crystal & functional & remark & reaction energy at infinite separation of the adsorbed species [eV] \\
\hline
the reaction CH3OH* → CH3O* + H* on Ir(100) & optB88-vdW//rev-vdW-DF2 & not checked against measurements & -0.45 \\
bond scission in CH3CNCH2* to give CH3CN* and CH2* on NiSi(010) with a mixed Ni–Si termination (axis convention b < a < c) & optB88-vdW//rev-vdW-DF2 & not checked against measurements & -0.52 \\